DFT results

V8FeCu7O32 in Cm by r²SCAN+U+rVV10 -> rigidity modulus 49 GPa, Young modulus 129 GPa
YLiI4 in P2/c by r2SCAN -> formation energy from the elements -1.52 eV atom⁻¹
Ti3C2Sb in P6_3/mmc by r2SCAN -> bulk elastic modulus 169 GPa
ErLiTe2 in P-42_1m by HSE06 (remark: 4f levels left out) -> calculated lowest direct bandgap 1.60 eV
TiTa2Nb2 in I4/mmm by r2SCAN -> bulk elastic modulus 158 GPa
Ga2InAg3Se6 in I-4, neutral Ag vacancy, Ag-rich conditions by r²SCAN+rVV10 -> formation energy E_f 0.58 eV
MoHfSi in Pnma by r2SCAN -> volume per atom 16.4 Å³/atom
Ti15TcS32 in Cm by r²SCANh -> theoretical density 3.24 g/cm³, formation energy with respect to competing phases 30 meV/atom
In8Te12Se3 in C2/c by HSE06 -> calculated energy band gap 1.62 eV
Ga5As3Te3 in Cm by r2SCAN -> clamped-ion permittivity ε∞ computed with the r2SCAN functional 11.32
Nb16Ba3O23 in Cmmm by HSE06 -> calculated energy band gap 0.00 eV
GaHf2N in P6_3/mmc by PBEsol -> rigidity modulus 110 GPa, Young modulus 273 GPa
Zn5SeS4 in I-4 by G0W0 with spin-orbit coupling -> calculated energy band gap 3.47 eV
CrAg2F8 in P-1 by r2SCAN -> max. atomic moment 1.41 Bohr magnetons, Js 0.00 T, min(E_non-FM) − EFM -63 meV per magnetic atom
Mg2CdZn2Te5 in I-4m2 by r²SCAN+rVV10 -> elongation of the equilibrium morphology 1, Wulff shape flatness 1.041, Wulff area ratio A_{hkl}/A_total for the dominant form 62 %, average surface energy of the equilibrium crystal shape 0.43 J/m², formation energy at a particle size of 5 nm -0.603 eV atom⁻¹, degree of sphericity of the equilibrium crystal habit 0.92
Ga4Fe(211) in Im-3m by r2SCAN -> work function φ 4.35 eV